DFT results

Formula  Case  Method  Nearest surface Si distance from adsorbate W [angstrom]  Nearest surface Si distance from adsorbate Cl [angstrom]  Longest W-Cl bond length in the adsorbate [angstrom]
WCl5 on Si-terminated tetragonal WSi2(112) with 3.2 N(CH3)2 nm⁻² preadsorbed  1.24 nm² cell  rev-vdW-DF2  2.55  2.21  2.68